Calculated properties

Q: What does r2SCAN meta-GGA give for NaNS2O4F2 (P21/c, monoclinic)?
A: The pressure coefficient of the band gap dE_g/dP is 84.3 meV/GPa, the computed hydrostatic deformation potential of the gap (dE_g/dlnV) is -0.92 eV, the computed logarithmic volume derivative of the minimum direct bandgap is -0.92 eV and the bulk modulus of elasticity is 10.9 GPa.

Task: estimate the r2SCAN+rVV10 result for MnPt3O8 (R-3m, rhombohedral).
Answer: pressure coefficient of the band gap dE_g/dP -21.8 meV/GPa, computed hydrostatic deformation potential of the gap (dE_g/dlnV) 1.20 eV, computed logarithmic volume derivative of the minimum direct bandgap -0.16 eV, log-log slope of magnetic moment versus volume 0.09 and bulk modulus of elasticity 55.1 GPa

Task: estimate the r2SCAN meta-GGA result for BaCaLaBiO6 (P-1, triclinic).
Answer: pressure coefficient of the band gap dE_g/dP 42.8 meV/GPa, computed hydrostatic deformation potential of the gap (dE_g/dlnV) -4.90 eV, computed logarithmic volume derivative of the minimum direct bandgap -5.64 eV and bulk modulus of elasticity 114 GPa

Q: What does r2SCAN+rVV10 give for C13H14Cl2N2Pb (P21/m, monoclinic)?
A: The pressure coefficient of the band gap dE_g/dP is -136 meV/GPa, the computed hydrostatic deformation potential of the gap (dE_g/dlnV) is 2.02 eV, the computed logarithmic volume derivative of the minimum direct bandgap is 1.90 eV and the bulk modulus of elasticity is 14.8 GPa.

Q: What does r2SCAN meta-GGA give for Ta2CoIrSn2 (Pm, monoclinic)?
A: The pressure coefficient of the band gap dE_g/dP is 1.8 meV/GPa, the computed hydrostatic deformation potential of the gap (dE_g/dlnV) is -0.33 eV, the computed logarithmic volume derivative of the minimum direct bandgap is -0.36 eV and the bulk modulus of elasticity is 187 GPa.

Q: What does r2SCAN meta-GGA give for cubic antiperovskite Ca3PN?
A: The pressure coefficient of the band gap dE_g/dP is -25.0 meV/GPa, the computed hydrostatic deformation potential of the gap (dE_g/dlnV) is 1.72 eV, the computed logarithmic volume derivative of the minimum direct bandgap is 1.72 eV and the bulk modulus of elasticity is 68.7 GPa.

Task: estimate the r2SCAN meta-GGA result for NaAsF6 (Fm-3m).
Answer: pressure coefficient of the band gap dE_g/dP 70.6 meV/GPa, computed hydrostatic deformation potential of the gap (dE_g/dlnV) -1.81 eV, computed logarithmic volume derivative of the minimum direct bandgap -1.81 eV and bulk modulus of elasticity 25.6 GPa

Task: estimate the r2SCAN meta-GGA result for Dy2OS2 (P21/c) (remark: 4f levels left out).
Answer: pressure coefficient of the band gap dE_g/dP -17.4 meV/GPa, computed hydrostatic deformation potential of the gap (dE_g/dlnV) 1.72 eV, computed logarithmic volume derivative of the minimum direct bandgap 2.22 eV and bulk modulus of elasticity 98.7 GPa